With CHGNet 0.3.0 (machine-learned potential), we obtain for the (111) surface plane of Ca2Rh in Fm-3m (d_slab = 15.7 Å) a surface energy of 0.46 J/m². With SevenNet-l3i5 (machine-learned potential), we obtain for the (001) surface plane of PtSbAs in P2_1/c (d_slab = 12.5 Å) a surface energy of 0.56 J/m². Calculations on the (010) surface plane of Sr3Pd2Sn3 in C2/m (d_slab = 9.3 Å) with HSE06 (remark: doubtful: it includes the strain energy of another functional's geometry) yield a surface energy of 0.95 J/m². Calculations on the (101) surface plane of Mn2FeB2 in P4/mbm (d_slab = 7.7 Å) with HISS (remark: doubtful: it includes the strain energy of another functional's geometry) yield a surface energy of 2.54 J/m². With PBEsol, we obtain for the (100) surface plane of tetragonal thallium monosulfide in I4/mcm (d_slab = 3.8 Å) a surface energy of 0.22 J/m². With SOGGA, we obtain for the (101) surface of SrCu4Sn2 in I4/mcm (14.0 Å film) (remark: doubtful: it includes the strain energy of another functional's geometry) a surface energy of 1.13 J/m². Calculations on the (10-10) surface of TaN in P-62m (7.5 Å film) with r2SCAN yield a surface energy of 2.93 J/m². With HSE06, we obtain for the (100) surface plane of Mn2Ga5 in P4/mbm (d_slab = 8.7 Å) (remark: doubtful: it includes the strain energy of another functional's geometry) a surface energy of 0.80 J/m².